Computed values

DFT-r2SCAN predicts that tetragonal Li$_2$BaTiO$_4$ in No. 121 (uniaxially strained by +1.5% along [001]) has a mean ε$_{trans}$ of -0.359 %.
DFT-r2SCAN gives orthorhombic GaAl$_2$N$_3$ in No. 71 (uniaxially strained by -0.8% along [010]) a softest optical mode frequency at q = 0 (negative if unstable) of 191.1 cm-1, a Tr(κ$_L$)/3 at 300 K of 28.62 W/m·K and a κ$_l$,avg (300 K, no isotope scattering) of 28.85 W/m·K.
PET-OMAD-S (machine-learned potential) gives tetragonal InGa$_2$Al$_2$Sb$_5$ in No. 119 (remark: without LO-TO splitting) a top zone-centre optical mode of 331 cm-1.
DFT-PBEsol predicts that rhombohedral In$_3$Al$_2$As$_3$Sb$_2$ in No. 160 has a softest optical mode frequency at q = 0 (negative if unstable) of 27.88 cm-1.
DFT-r2SCAN predicts that orthorhombic In$_3$GaN$_2$As$_2$ in No. 38 has a ΔE$_f$ of 0.0 eV/atom.
DFT-PBEsol gives SnGe3Se8 in P-4 a lattice constant a of 5.817 Å, a cell length c of 9.855 Å, a mass per unit volume of 4.822 g/cm³ and a mean NN distance of 2.387 Å.
DFT-HSE06 predicts that cubic Y$_3$InN in No. 221 has a ΔE$_f$ of -1.1 eV/atom.
BEEF-vdW gives monoclinic Co$_2$NiIn$_3$ in No. 12 a mean atomic volume of 16 Å³/atom.
DFT-PBEsol predicts that Mg2Zn3SSe4 in R3m has a mean atomic volume of 23 Å³/atom.
HISS gives trigonal Ba$_2$ZnF$_6$ in No. 164 (uniaxially strained by -1.5% along [0001]) a calculated lowest direct band-gap energy E$_{dir}$ of 9.510 eV.
r2SCAN0 gives Ga3P2As in P3m1 (+1.5% biaxial strain in the (0001) plane) a calculated lowest direct band-gap energy E$_{dir}$ of 2.817 eV.
DFT-HSE06 gives cubic K$_6$OTe$_2$ in No. 225 a ΔE$_f$ of -1.1 eV/atom.